Computed values

* methyl-terminated OSG (SiCOH) with Me/Si ≈ 0.67 (Si27C18O45H54 cell), reaction Si-CH3 + HBr → Si-Br + CH4 of one molecule with one Si-CH3 bond, attack at the Si of one SiO3C1 unit, 1.85 Å bond picked for low saddle-point energy, leaving C attached to 3 H and 1 Si at 110°, 111° and 112° to this bond: transition-state theory on r²SCAN+rVV10 (remark: not checked against measurements; the glass is a bond-switching model; no tunnelling or back reaction) log10 of the prefactor in s⁻¹ (including the zero-point term, 900 °C) 12.4
* B/P co-doped amorphous silica (3 B and 2 P per 14 Si, Si28B6P4O75 supercell), reaction B-O + HF → B-F + H-O of one molecule with one B-O bond, B–O scission at a site chosen as representative, 1.36 Å bond, target B bound to 3 O, leaving-group O shared by 1 B and 1 Si with a bridging angle of 127°: transition-state theory on r²SCAN+rVV10 (remark: not checked against measurements; the glass is a bond-switching model; the attacked bond doesn't fully break; no tunnelling or back reaction) log10 of the prefactor in s⁻¹ (including the zero-point term, 25 °C) 13.6, log10 of the rate constant in s⁻¹ (once the molecule is beside the bond, 400 °C) 0.9, log10 of the rate per bond in s⁻¹ (in equilibrium with the gas at 1 bar, 400 °C) -0.9, log10 of the prefactor in s⁻¹ (including the zero-point term, 400 °C) 12.7, log10 of the rate constant in s⁻¹ (once the molecule is beside the bond, 900 °C) 5.7, log10 of the rate per bond in s⁻¹ (in equilibrium with the gas at 1 bar, 900 °C) 2.0